First-principles data

Compound  Case  Functional  Remark  Result
an O vacancy near the interface of orthorhombic HfO2(100) on amorphous SiO2  4.5 Å into the orthorhombic HfO2 from interface 2, at a site bonded to 3 Hf  r2SCAN  one site in one model; the same calculation in HSE06 missed its lab check  E$_t$ − E$_V$ (+2/+1, o-HfO$_2$) 2.75 eV; E$_t$ − E$_V$ (+1/0, o-HfO$_2$) 3.30 eV; E$_t$ − E$_V$ (0/-2, o-HfO$_2$) 4.50 eV
interstitial hydrogen close to the interface of o-HfO$_2$(100) with amorphous Al$_2$O$_3$  host a-Al$_2$O$_3$, depth from interface 1: 3.5 Å, bonded neighbors: 1 O at q = +1, 2 Al at q = -1  r2SCAN  one site in one model; a metastable level in HSE06; its depth differs with its charge; the same calculation in HSE06 missed its lab check  E$_t$ − E$_V$ (+1/0, o-HfO$_2$) 4.82 eV